| Formula | Symmetry | System | Method | Remark | Work function [eV] |
|---|---|---|---|---|---|
| tetragonal Au1 Ni1 Pd2(110) slab | P4/mmm | 5.9 Å thick | GAM | - | 4.84 |
| GdCrO4 | - | (110) film, about 10 Å thick | PBEsol | - | 4.63 |
| hexagonal N1 Sc2 Sn1(112̄0) slab | P6₃/mmc | 8.2 Å thick | r²SCAN+SOC | - | 3.23 |
| orthorhombic Ca3 In1 Mg1(001) slab | Cmcm | 10.9 Å thick | HSE12s | - | 3.07 |
| TiVC | I41md | (110) surface, 6.4 Å film | mBEEF | - | 4.22 |
| orthorhombic Ge4 La1 Ni2 Y1(110) slab | Amm2 | 7.4 Å thick | r2SCAN | - | 3.79 |
| Ca3Pt2In3 | P-62m | (10-10) surface, 19.1 Å film | r2SCAN | - | 2.89 |
| cubic C1 In2 Ni6(111) slab | Fm3̄m | 4.3 Å thick | LDA | - | 5.08 |
| tetragonal Ni1 Ru1 Si2 Sr1(100) slab | I4̄m2 | 8.0 Å thick | v2-sregTM | - | 3.87 |
| BaCaZn | P4/mmm | (110) surface, 8.2 Å film | LDA | - | 1.56 |
| tetragonal Mo4 V3(100) slab | I4/mmm | 7.6 Å thick | r2SCAN | - | 3.89 |
| As2 Ba1 Ir1 Ru1 | - | (100) film, ca. 8 Å thick, outermost ruthenium exchanged for rhodium | HSE06 | doubtful | 4.16 |
| Hf3S3Se2Te | - | neutral S-on-Se antisite (site 1 of 2) in a sheet, 27-atom cell | PBEsol | - | 5.07 |
| Hf2TiIrO8 | - | (010) film, about 10 Å thick ({110} on the underlying tetragonal axes) | r2SCAN | - | 5.70 |
| In1 Sb1 Se3 | - | Hg replacing In in a sheet, on 1 of 4 sublattice sites | HSE06 | doubtful | 5.78 |
| Ti4Pd | I4/mmm | (101) surface, 9.1 Å film | r²SCAN+SOC | - | 3.28 |